bixbyite yttrium sesquioxide | r²SCAN | heat of formation: -3.9 eV/atom; vs measured: formation enthalpy -455.4 kcal/mol, or -3.95 eV/atom (cubic, 298 K)